Calculated properties

* Ca3MgSi2 (Pn-3m): PBE (remark: doubtful) Hill shear modulus 18.34 GPa, modulus of elasticity (Hill average) 47.51 GPa, ν_H 0.295, longitudinal wave velocity of the polycrystalline aggregate 5.708 km/s, transverse sound velocity v_t of the polycrystalline aggregate 3.076 km/s, Θ_D (elastic) 334.1 K